DFT results

Zr4AgCu (P4/mmm, no. 123) | MACE-MPA-0 (machine-learned potential) | volume per atom: 21 Å³/atom
MgYIr2Ga2 (P-3m1, no. 164), (0001)-plane biaxial strain: +1% | r²SCAN | volume per atom: 18 Å³/atom
Ge5Si (I-4m2, no. 119), (001)-plane biaxial strain: -0.8% | PET-MAD-S 1.6 (machine-learned potential) | volume per atom: 22 Å³/atom
In2GaAlAs4 (P3m1, no. 156) | PET-OMAD-S (machine-learned potential) | volume per atom: 26 Å³/atom